HSE06 hybrid DFT predicts that a v_Sb (q = 0) center in half-Heusler HoPtSb (24-site supercell) has a N(E) within ~0.4 eV of EF of 0.439 states/eV per atom, a spin polarisation in the vicinity of the Fermi level of -73.85 %, a total magnetic moment per cell of 31 μ_B and a largest single-site spin moment (m_max) of 4.027 μ_B.
mBEEF predicts that a (0001)-oriented surface of Mg4Rh2Ag3 (P-3m1) (film 8.4 angstroms in thickness) has a γ_surf of 1.01 J/m^2.
DFT-LDA gives a Sb_Sn center in Cu10Sn3 (P63/m) (1/6 substitution) a N(E) within ~0.4 eV of EF of 0.245 states/eV per atom.
HSE06 hybrid DFT predicts that the (101) surface of BaMn2Bi2 (I4/mmm) (8.6 Å film) (remark: not the ground state) has a WF of 4.02 eV.